DFT results

| Crystal | Case | Theory | Remark | Result |
|---|---|---|---|---|
| bare Ir(111) | reaction B2H6 → H* + B2H5* (dissociative adsorption), 1.02 nm² cell | r²SCAN+rVV10 | not checked against measurements; other bonds change too | reaction energy relative to the separated reactants -3.24 eV |
| CCC* dissociation into C2* and C* on Ru(10-15) | - | optB88-vdW//rev-vdW-DF2 | not checked against measurements | reaction energy for separately adsorbed reactants and products -0.82 eV |
| clean (100)-oriented TiN surface | reaction CF3C2H4SH → C3H4F3S* + H* (by C-H scission, with the H going to the surface's N), 1.16 nm² cell | optB88-vdW//r²SCAN+rVV10 | not checked against measurements | annealed-surface reaction energy, separated reactants to adsorbed products -0.29 eV |
| H loss from cyclo[C(CH2CH3)CH2CH2CH2CHCH]* to the surface, giving cyclo[C(CH2CH3)CH2CH2CHCHCH]* + H*, on Mo(110) | - | rev-vdW-DF2 | not checked against measurements | reaction energy for separately adsorbed reactants and products -0.66 eV |
| CoH(PF2)(PF3)2* → CoH(PF3)2* + PF2* on Al/Co-terminated CoAl(110) | - | rev-vdW-DF2 | this method puts whole depositions too far uphill; the program warned about an electronic state | reaction energy for separately adsorbed reactants and products 0.04 eV |
| the reaction TiCpCl3* + AlI2* → TiCpCl2* + AlClI2* on Al-terminated Al3Ti(110) | - | r²SCAN+rVV10//rev-vdW-DF2 | this method puts whole depositions too far uphill; may include the slab's own magnetism | reaction energy for separately adsorbed reactants and products -0.99 eV |
| loss of one H atom from adsorbed Si3H8 to the surface, forming SiH3SiHSiH3* and H*, on Si-terminated TiSi2 (C54) (111) | - | r²SCAN+rVV10//rev-vdW-DF2 | not checked against measurements | reaction energy for separately adsorbed reactants and products -0.34 eV |
| clean W(110) | reaction MoCl5 → MoCl4* + Cl* at a full inhibitor layer of 1,3-dimethylimidazol-2-ylidene (bound by IMe → C5H7N2* + ½ H2; 3.4 per nm²), less one molecule per cell,, 1.48 nm² cell | optB88-vdW//r²SCAN+rVV10 | not checked against measurements | reaction energy from the separated reactants to the adsorbed products -5.07 eV |
| reaction Ni(EtCp)2* → Ni(cyclo[C(CHCH3)CHCHCHCH])(EtCp)* + H* on Ni-terminated δ-Ni2Si(100) (axes b < a < c) | - | rev-vdW-DF2 | this method puts whole depositions too far uphill | reaction energy for separately adsorbed reactants and products -2.40 eV |
| hydroxylated (0001) surface of wurtzite-type ZnO, bearing 5.6 bridging OH groups per square nanometre | reaction O-H* + ZrCl4 → O-ZrCl3* + HCl (first ligand exchange), 1.08 nm² cell | RPBE//r²SCAN+rVV10 | not checked against measurements; the polar slab has an unscreened field | reaction energy after desorption of the gaseous product, relative to the separated reactants -0.93 eV; reaction energy at the most stable site found, from separated reactants to separated products -1.25 eV |
| α-cristobalite SiO2(101) with 4.9 single silanols per nm² | reaction Mg-O-H* + HfCl4 → Mg-O-HfCl3* + HCl (next cycle's ligand exchange; following O-H* + MgCp2 → O-Mg(C5H5)* + CpH and then O-Mg(C5H5)* + H2O → O-Mg(OH)* + CpH; the grafted Mg is bonded to two O and one OH of the surface), 1.63 nm² cell | HSE06-D3(BJ)//r²SCAN+rVV10 | not checked against measurements; the reference surface relaxed to a lower form | reaction energy at the most stable site found, from separated reactants to separated products -0.33 eV |
| CHCO* → CHC* + O* on Rh(211) | - | rev-vdW-DF2 | not checked against measurements | reaction energy for separately adsorbed reactants and products -0.33 eV |
| hydroxyl-terminated β-Ga2O3(010), 5.8 terminal OH and 5.8 bridging OH per nm² | reaction O-H* + Sn(tBu)(NMe2)3 → O-Sn(tBu)(NMe2)2* + HNMe2 (first ligand exchange), 1.37 nm² cell | ωB97M-V//r²SCAN+rVV10 | not checked against measurements; other bonds change too | reaction energy after desorption of the gaseous product, relative to the separated reactants -1.30 eV; reaction energy ΔE, separated reactants → adsorbed products (before desorption) -1.36 eV |
| decomposition CHOH* → COH* + H* over Al-terminated γ-TiAl(110) | - | rev-vdW-DF2 | not checked against measurements | reaction energy for separately adsorbed reactants and products -0.57 eV |
| non-crystalline HfSiO4 | reaction Si-O + H2O → Si-OH + H-O of one molecule with one Si-O bond, mean over 3 typical bonds | r²SCAN on r²SCAN+rVV10 geometries | the same calculation in r2SCAN+rVV10 missed its lab check on reaction energies; a learned potential made the glass; the search is unsure in glasses with a metal; at some sites the attacked bond doesn't fully break | net reaction energy E_rxn (reference: molecule in vacuum and empty glass matrix, negative values favorable) 0.37 eV |
| 2×1-reconstructed Si(100) with both atoms of each dimer terminated by one H apiece | reaction MoOF4 → MoOF4* (in which the surface's Si-H bond parts), 1.18 nm² cell | r²SCAN+rVV10 | not checked against measurements; other bonds change too; the path was followed in a higher electronic state | reaction energy from the separated reactants to the adsorbed products -1.05 eV |
| MgF2(110) | ligand transfer F* + Hhfac → hfac* + HF, which hands hfac to a top Mg atom (originally bonded to 5 F), 1.58 nm² cell | r²SCAN+rVV10 | not checked against measurements; the product has a lower form | ΔEr from isolated reactants to desorbed products 0.17 eV |
| reaction AlH(N(CH3)3)* → Al(N(CH3)3)* + H* on Al-terminated RuAl(100) | - | r²SCAN+rVV10//rev-vdW-DF2 | this method puts whole depositions too far uphill | reaction energy for separately adsorbed reactants and products 0.78 eV |
| MoNI3(ad) → MoI3(ad) + N(ad) on β-Mo2N(001) (Mo/N-terminated) | - | RPBE//rev-vdW-DF2 | this method puts whole depositions too far uphill; the program warned about an electronic state | reaction energy for separately adsorbed reactants and products 0.56 eV |
| CH3N(CH2)CH3* → CH3N(CH2)CH2* + H* on Pt(111) | - | rev-vdW-DF2 | not checked against measurements | reaction energy for separately adsorbed reactants and products -0.15 eV |
| F-terminated m-ZrO2(-111) (18.0 F nm⁻²) | ligand transfer F* + GaCl3 → Cl* + GaFCl2, which hands Cl to a top Zr atom (originally bonded to 5 F and 3 O), 1.33 nm² cell | HSE06-D3(BJ)//r²SCAN+rVV10 | not checked against measurements; other bonds change too; the starting site has a lower form; the surface is metastable, as it has a lower form | ΔEr from isolated reactants to desorbed products 0.70 eV; reaction energy before product desorption, relative to the separated reactants -0.68 eV; desorption energy of the volatile product 1.39 eV |
| bond-breaking step that turns adsorbed CH3NCH into adsorbed CH3NC plus hydrogen adatom on Al/Ir-terminated IrAl(110) | - | optB88-vdW//rev-vdW-DF2 | not checked against measurements | reaction energy for separately adsorbed reactants and products -0.21 eV |
| reaction Cu(hfac)(cod)* + O* → Cu(CF3C(O)CC(CF3)O)(cod)* + OH* on Cu(111) | cod: 1,5-cyclooctadiene, hfac: hexafluoroacetylacetonate | optB88-vdW//rev-vdW-DF2 | this method puts whole depositions too far uphill | reaction energy for separately adsorbed reactants and products -0.16 eV |
| amorphous TiO2 with 4.1 OH per 100 Å² of surface | reaction O-H* + HfCp2Cl2 → O-Hf(C5H5)Cl2* + CpH (with further changes of bonds; HfCp2Cl2 = dichlorobis(cyclopentadienyl)hafnium), 1.46 nm² cell | r²SCAN+rVV10 | not checked against measurements; one patch of a glass that a learned potential made | reaction energy from the separated reactants to the adsorbed products -1.02 eV |
| Si0.5Ge0.5(100)-(2×1), with one H on each dimer atom | etch step (*Ge)2(*SiH)GeH + F2(g) → (*Ge)2GeHF + *SiHF (F2 breaking the Ge-Si dimer bond), 1.22 nm² cell | r²SCAN+rVV10 | not checked against measurements; one random arrangement of the alloy | reaction energy from the separated reactants to the product -7.13 eV; minimum ΔE_rxn over the sites sampled (separated reactants → product) -7.21 eV |
| amorphous HfO2 with 6.7 OH per 100 Å² of surface | reaction O-[C4H12NSi]* + HfCpCl3 → O-Hf(C5H5)Cl2* + [C4H12NSi]Cl (HfCpCl3 = trichloro(cyclopentadienyl)hafnium) at a full inhibitor layer of bis(dimethylamino)dimethylsilane (bound by SiMe2(NMe2)2 + H* → SiC4H12N* + C2H7N; 1.7 per nm²), 1.19 nm² cell | rev-vdW-DF2//r²SCAN+rVV10 | not checked against measurements; one patch of a glass that a learned potential made | reaction energy from the separated reactants to the adsorbed products 0.45 eV; overall energy change of reaction from isolated reactants to isolated products 0.33 eV |
| LaF3(0001) | ligand transfer F* + Si(CH3)4 → CH3* + SiF(CH3)3, which hands CH3 to a top La atom (originally bonded to 9 F), 1.33 nm² cell | HSE06-D3(BJ)//r²SCAN+rVV10 | not checked against measurements; other bonds change too | ΔEr from isolated reactants to desorbed products 1.33 eV; reaction energy before product desorption, relative to the separated reactants 1.17 eV |
| the reaction SiClF* → SiCl* + F* on Co/Si-terminated CoSi(100) | - | RPBE//rev-vdW-DF2 | not checked against measurements | reaction energy for separately adsorbed reactants and products 0.23 eV |
| elementary step CO2* → CO* + O* on Si-terminated MoSi2(112) (tetragonal phase) at an initial O* coverage of 7.3 nm⁻² | 1.24 nm² cell | optB88-vdW//rev-vdW-DF2 | not checked against measurements; the surface itself rearranges; the layer rearranges into a lower form than its reference; the layer has a lower arrangement that the search missed; may include a further rebuilding of the surface | reaction energy for separately adsorbed reactants and products -0.61 eV |
| the reaction PtCl2(CO)2* + SiH3* → PtCl(CO)2* + SiH3Cl* on Si-terminated PtSi(011) (axes b < a < c) | - | rev-vdW-DF2 | this method puts whole depositions too far uphill; a pose with a barely broken bond is lower; a bond is so stretched that an adsorbate may be little more than its pieces | reaction energy for separately adsorbed reactants and products 0.12 eV |
| the reaction SiH3I* → SiH2I* + H* on Ni/Si-terminated NiSi(111) | - | r²SCAN+rVV10//rev-vdW-DF2 | not checked against measurements | reaction energy for separately adsorbed reactants and products -1.41 eV |
| amorphous SiOCN with 11% H (modelled as Si40O40N18C10H14) | reaction Si-N + HCl → Si-Cl + H-N of one molecule with one Si-N bond, at one 1.75 Å bond picked for a low product, with the attacked Si bonded to 2 O and 2 N, and the leaving N to 3 Si at angles of 125° and 126° to the bond | r²SCAN+rVV10 | this method missed its lab check on reaction energies; the glass is a bond-switching model | net reaction energy E_rxn (reference: molecule in vacuum and empty glass matrix, negative values favorable) -1.14 eV |